Task: estimate the DFT (r2SCAN) result for Ta8V (I4/mmm, No. 139) (at the lattice parameters of VMo8).
Answer: C33 440.5 GPa, C44 95.38 GPa, νH 0.366, aggregate compressional wave velocity VP 4.961 km/s, polycrystalline shear wave velocity 2.283 km/s and Debye characteristic temperature from elastic data 308.1 K

Task: estimate the DFT-PBEsol result for Pd6Ba2SiAs (R-3m, No. 166).
Answer: C33 137.3 GPa, C44 21.96 GPa, νH 0.375, aggregate compressional wave velocity VP 4.101 km/s, polycrystalline shear wave velocity 1.834 km/s and Debye characteristic temperature from elastic data 224.2 K

Task: estimate the rVV10 result for TaZrSe2Te2 (P-3m1, No. 164).
Answer: C33 49.38 GPa, C44 14.93 GPa and νH 0.230

Task: estimate the DFT-PBEsol result for SnSc3N2 (P63/mmc, No. 194).
Answer: C33 267.0 GPa, C44 90.47 GPa, νH 0.209, aggregate compressional wave velocity VP 7.142 km/s, polycrystalline shear wave velocity 4.334 km/s and Debye characteristic temperature from elastic data 582.6 K

Q: What does r2SCAN+D3(BJ) give for PoBiBr (P3m1, No. 156)?
A: The C33 is 30.34 GPa, the C44 is 12.23 GPa and the νH is 0.269.

Q: What does DFT (r2SCAN) give for Ag2Rh4HfSi (P4/mmm, No. 123) (at the lattice parameters of HfRh4Zn2Si)?
A: The C33 is 315.4 GPa, the C44 is 115.6 GPa, the νH is 0.394, the aggregate compressional wave velocity VP is 5.471 km/s, the polycrystalline shear wave velocity is 2.287 km/s and the Debye characteristic temperature from elastic data is 320.2 K.

Task: estimate the DFT-PBEsol result for CaNiGa6 (P4/mmm).
Answer: C33 129.9 GPa, C44 34.83 GPa, νH 0.300, aggregate compressional wave velocity VP 4.516 km/s, polycrystalline shear wave velocity 2.416 km/s and Debye characteristic temperature from elastic data 310.0 K

Q: What does HSEsol give for Pt4Zn3Al (I4/mmm)?
A: The C33 is 278.7 GPa, the C44 is 88.38 GPa, the νH is 0.316, the aggregate compressional wave velocity VP is 4.662 km/s, the polycrystalline shear wave velocity is 2.418 km/s and the Debye characteristic temperature from elastic data is 335.1 K.